crystal, case, functional, remark, instantaneous force on the projectile [eV/Å], rNN(projectile–O) [angstrom], projectile depth d below the host's uppermost atom (d < 0 above it) [angstrom]
"monoclinic HfO2(-111) after chlorination, with terminal and bridging Cl densities of 2.3 and 6.9 per nm²", "one impact of a neutral 15 eV Ar atom, incident along the surface normal, impact point 0.1 Å from the centre of the widest gap among the topmost atoms, path 0.14 Å from O at 0.6 Å below the top and 1.89 Å from Hf at 0.1 Å below the top, substrate at 0 K, snapshot at maximum force on the projectile", r²SCAN molecular dynamics, "one trajectory, not a mean", 12.6, 1.97, -1.08